Calculated properties

r2SCAN predicts that DyAl in Pbcm has a ρλ product along the least favorable axis of 50.0 ×10⁻¹⁶ Ω m².

r2SCAN predicts that NiRh5In6 in P2/m has a ρλ product along the least favorable axis of 20.5 ×10⁻¹⁶ Ω m².

r2SCAN predicts that AlPtSc in Pnma has a ρλ product along the least favorable axis of 29.3 ×10⁻¹⁶ Ω m².

r2SCAN gives Cr2Mo3V4 in C2/m a ρλ product along the least favorable axis of 9.27 ×10⁻¹⁶ Ω m².